{"compound": "GaP", "space_group": "R-3m", "system": "at 4 GPa", "method": "DFT-LDA", "a [Å]": 3.741, "c lattice constant [Å]": 18.66, "volumetric mass density [g/cm³]": 4.435, "mean nearest-neighbor separation [Å]": 2.245, "shortest center-to-vertex distance in the Ga coordination polyhedron [Å]": 2.315, "longest center-to-vertex distance in the Ga coordination polyhedron [Å]": 2.381, "measured": "GaP (zinc blende, F-43m) at ambient pressure: density = 4.138 g/cm³"}
{"compound": "Sn4Mn6ErGe2", "space_group": "P6/mmm, hexagonal", "method": "DFT (PBE)", "a [Å]": 5.337, "c lattice constant [Å]": 8.700}